First-principles data

(10-10)-oriented Ru<sub>5</sub>Ni surface (R32), slab thickness = 5.3 Å / PBEsol / density of states within about 0.2 eV of the Fermi energy: 1.633 states/eV per atom
(110)-oriented Cu<sub>3</sub>AsSe<sub>4</sub> surface (Pmn2<sub>1</sub>), slab thickness = 10.1 Å / GAM / density of states within about 0.2 eV of the Fermi energy: 0.609 states/eV per atom
KCrOsO<sub>6</sub> (P312) / LDA (remark: not the ground state) / density of states within about 0.2 eV of the Fermi energy: 0.524 states/eV per atom / spin polarisation near the Fermi level: 11.55 % / max. atomic spin moment m<sub>s</sub>: 1.732 μ_B
(001)-oriented HfZrCoAs surface (P2<sub>1</sub>/m), slab thickness = 14.0 Å / r2SCAN / density of states within about 0.2 eV of the Fermi energy: 0.788 states/eV per atom